We ran hybrid DFT (HSE06) on the (010) surface of Hg2SeTe (space group Pmc21) (7.7 Å film) and found that its ionization potential is 5.33 eV.
When Ge$_{2}$Si(100) (space group Pmn2$_{1}$) (5.9 Å film, hydrogen-capped) is calculated with DFT (LDA), the ionization potential is 4.78 eV.
We ran PBE0@PBE on PbCl2-type BaCl$_{2}$(010) (7.0 Å film) and found that its ionization potential is 8.46 eV.
We ran RPBE on rock-salt LiCl(110) (3.6 Å film) and found that its ionization potential is 7.17 eV.